Calculated properties

crystal; space group; system; method; remark; result
MoTe2; -; 2D sheet, bilayer, one layer rotated by 180°, Te directly above Mo; PBE+D3(BJ); -; CBM depth below vacuum 3.85 eV
TaS2; -; 2D sheet, bilayer, 180° twist, S on top of S; LDA; -; N(E) within ~0.2 eV of EF 0.757 states/eV per atom
AgGaSeS; P-4; 2:2 superlattice; PBEsol; -; mean atomic volume 22.8 Å3/atom
TaInSeS; Pmm2; 1 + 1 superlattice; rSCAN; doubtful: it includes the strain energy of another functional's geometry; enthalpy of formation -0.89 eV/atom
Nb2TiCN2; Pm; -; PET-OMAD-S (machine-learned potential); -; "Voigt–Reuss–Hill shear modulus 129.4 GPa; E_Hill 330.8 GPa; maximum zone-centre vibrational frequency of the computational cell 741.4 cm-1; Poisson's ratio (Hill) 0.278; longitudinal sound velocity vl (polycrystalline) 7.854 km/s; transverse elastic wave velocity in the polycrystal 4.357 km/s"
MnBi2Te4; -; 2D sheet, bilayer, 180° twist, Te on top of Te; PBE+rVV10L+U; -; CBM depth below vacuum 4.04 eV
NbWGe2Si2; Cmmm; -; PET-OMat-S (machine-learned potential); -; enthalpy of formation -0.22 eV/atom
Mn2CuCoSnGe; P-6m2; 1 + 1 superlattice; PBE; -; enthalpy of formation 0.02 eV/atom
Al2SbAs; P-4m2; 3:3 superlattice; LDA; -; enthalpy of formation -0.32 eV/atom
CdF2; -; 2D sheet; LDA; -; ionization energy 9.16 eV
TiNbRe2; C2/m; -; LAK; -; mean atomic volume 16.1 Å3/atom
Zr2SiGeO8; I-4; -; HSE06@PBE; -; computed E_gap 6.20 eV
BiSbSe3; -; sheet, two layers, parallel, Se over Sb; PET-OMat-S+D3(BJ) (machine-learned potential); -; binding energy per unit area between the two layers 0.344 J m-2
Mo6AlIr; P-4m2; 2:2 superlattice; PBE; -; N(E) within ~0.4 eV of EF 0.847 states/eV per atom
ZrS2; -; 2D sheet; PET-MAD-S 1.6+D3(BJ) (machine-learned potential); -; enthalpy of formation -1.81 eV/atom
BiSbTe3; -; 2D sheet, two monolayers stacked with a 180° twist, tellurium above deeper-lying tellurium; PBE+D3(BJ); -; binding energy per unit area between the two layers 0.425 J m-2
CoAg; P-6m2; -; EAM (force field); -; mean atomic volume 14.3 Å3/atom
eta-AuSn4; Ccce; -; r²SCAN+rVV10; -; N(E) within ~0.4 eV of EF 0.421 states/eV per atom
CrFeTe2; Pmma; 1:1 superlattice; PBEsol; not the ground state; mean Fe–neighbor distance (8 nearest neighbors) 2.685 Å
CdZnSeS; P-4m2; 4:4 superlattice; MACE-MPA-0 (machine-learned potential); -; mean atomic volume 24.9 Å3/atom
LaBiTe2F2; P3m1; 1:1 superlattice; PBEsol; -; K0 47 GPa
WMoS2Te2; P3m1; -; MACE-MPA-0+D3(BJ) (machine-learned potential); -; mean atomic volume 20.9 Å3/atom
Fe2TeSeS2; Pm; 1:1 superlattice; mBJ; -; computed E_gap 0.76 eV
HfTiZr2N4; Pmm2; 1:1 superlattice; MACE-MPA-0 (machine-learned potential); -; "Voigt–Reuss–Hill shear modulus 148.3 GPa; E_Hill 370.9 GPa; Poisson's ratio (Hill) 0.250; longitudinal sound velocity vl (polycrystalline) 7.257 km/s; transverse elastic wave velocity in the polycrystal 4.189 km/s; Debye temperature from elastic constants 615.0 K"